At the r2SCAN+rVV10 level, La-doped m-Hf0.5Zr0.5O2 (P21/c), 6.25 cat% La, with 1.56% compensating O vacancies (in-plane cell vectors of the polar phase's (001) plane scaled by +1% biaxial strain, own orientation of lowest energy, one special quasi-random Hf15Zr15La2O63 cell) shows an effective number of nearest neighbors of La of 6.2, a d_mean(La), bond length of 2.370 Å, an effective number of nearest neighbors of Hf of 6.7, a d_mean(Hf), bond length of 2.136 Å, an effective number of nearest neighbors of Zr of 6.6 and a d_mean(Zr), bond length of 2.148 Å.